At the r²SCAN level, an O atom (bonded to 1 Ga and 2 Zn; 3.14 Å from the defect) at interstitial H (charge +1; as a hydroxyl; nearest metals Ga at 2.4 Å, Ga at 2.6 Å, Ga at 2.8 Å, In at 3.1 Å and Zn at 3.1 Å) in amorphous mixed oxide of indium, gallium and zinc in the atomic proportions 2:1:1 (remark: not checked against measurements; a learned potential made the glass; without the cell's charged background, about 0.2 eV higher per unit of positive charge; with the core hole its sign may differ) shows an initial-state O 1s core-level binding energy shift relative to the O average in the defect-free film of -0.42 eV and an initial-state ΔBE(O 1s) vs. the same atom without the defect of 0.11 eV.